Calculated properties

bixbyite In2O3 (Ia-3), Ga on In's site next to a vacancy of In, on the In site with 6 O neighbours at a mean 2.19 Å and the In site with 6 O neighbours at a mean 2.19 Å, net spin 1 μB at charge -2 and 0 μB at charge -3, in a metastable form at charge -3
functional: DD-r2SCAN + one-dimensional multiphonon theory with HSE06 coupling
remark: one charge is never the lowest (negative U); such values missed their lab check badly, and real capture can be far faster
direct multiphonon capture cross-section at 300 K (electron capture at charge -2): 1.3e-17 cm²

sapphire (Al2O3), interstitial nitrogen, M_tot = 1 μ_B at q = 0, M_tot = 0 μ_B at q = -1, metastable state at q = -1
functional: HISS + one-dimensional multiphonon theory with HSE06 coupling
remark: from an extrapolated curve; other routes probably dominate; such values missed their lab check badly, and real capture can be far faster
direct multiphonon capture cross-section at 300 K (hole capture at charge -1): 4.2e-23 cm²

rutile SnO2 (P42/mnm), Re on Sn's site, net spin 2 μB at charge +1 and 3 μB at charge 0
functional: r2SCAN + one-dimensional multiphonon theory with HSE06 coupling
remark: one charge would lose its carrier to a band; other routes probably dominate; depends on where the coupling is taken; such values missed their lab check badly, and real capture can be far faster
direct multiphonon capture cross-section at 300 K (electron capture at charge +1): 6e-22 cm²

monoclinic HfO2 (P21/c), Si on Hf's site next to Si on Hf's site, net spin 0 μB at charge 0 and 1 μB at charge -1
functional: DD-r2SCAN + one-dimensional multiphonon theory with HSE06 coupling
remark: one charge is never the lowest (negative U); one vibration describes it poorly; from an extrapolated curve; such values missed their lab check badly, and real capture can be far faster
direct multiphonon capture cross-section at 300 K (electron capture at charge 0): 1.4e-21 cm²